Computed values

| compound | space group | system | functional | theoretical band gap [eV] |
|---|---|---|---|---|
| HfNi6Ge6 | P6/mmm, No. 191 | +0.75% biaxial strain in the (0001) plane | hybrid DFT (HSE06) | 0.00 |